When Nb6Ni3Pt (Amm2) (at 8 GPa) is calculated with vdW-DF-C09, the near-Fermi-level density of states (DOS, window half-width ≈ 0.2 eV) is 0.699 states/eV per atom.
We ran DFT (PBEsol) on Ta7Mo (P4/mmm) (+2% biaxial strain in the (001) plane) and found that its near-Fermi-level density of states (DOS, window half-width ≈ 0.2 eV) is 1.241 states/eV per atom and its average in-plane stress (σxx + σyy)/2 (tensile > 0) is 4.968 GPa.
When tetragonal Sc₅SiTe₄ (I4/m, #87) (biaxially strained by +3% in the (001) plane) is calculated with r2SCAN+D3(BJ)-ATM+SOC, the near-Fermi-level density of states (DOS, window half-width ≈ 0.2 eV) is 0.610 states/eV per atom.
When PtTa2Te6 (C2/m) (on the lattice of PtV2Te6) is calculated with r2SCAN+D3(BJ), the near-Fermi-level density of states (DOS, window half-width ≈ 0.2 eV) is 0.468 states/eV per atom.